Simulation summary

Task: estimate the LAK result for NiRhV4Ta2 (Pm, #6) (remark: doubtful: it includes the strain energy of another functional's geometry).
Answer: mixing energy relative to V6RhNi and Ta6RhNi in the Pm-3 structure 36.82 meV atom⁻¹